Cu2ZnSiSSe3 (Cc) by PBEsol => average electron effective mass 0.11 m0
C₅H₈N₄O₄ (#9), under 6 GPa pressure by LDA => average electron effective mass 3.39 m0
Cl5 S1 Tl2 V1 (#107), in the Tl₂TaSCl₅ lattice by r2SCAN => average electron effective mass 1.98 m0
C₁₂H₁₀N₂Te₂ (#1) by r²SCAN+D3(BJ)-ATM+SOC (remark: doubtful: the cell isn't fully relaxed) => average electron effective mass 3.96 m0
Ga1 La1 O3 (#221) by r²SCAN+D3(BJ) => average electron effective mass 0.59 m0
CdZn4S2Se3 (Imm2) by PBEsol+D3(BJ) => average electron effective mass 0.12 m0
C₁₄H₁₂N₂Se₄ (#2), under 2 GPa pressure by rVV10 (remark: doubtful: the gap is so narrow that the bands may be inverted) => average electron effective mass 0.72 m0
Cl1 Sc1 Se1 (#59) by LDA => average electron effective mass 1.12 m0
Fr3 Lu2 S6 Y1 (#12), under 2 GPa pressure by HSE06 (remark: doubtful) => average electron effective mass 0.41 m0
Bi1 I6 In1 Na2 (#146), (0001) in-plane biaxial strain of +0.5% by LDA (remark: doubtful) => average electron effective mass 0.61 m0
C₁₇H₂₂B₁₀ (#2), under 1.5 GPa pressure by AK13 (remark: doubtful) => average electron effective mass 6.07 m0
Hg1 Pb1 S3 Se1 Zn2 (#8), in the CdHgZn₂S₃Se lattice by HSE06 => average electron effective mass 0.23 m0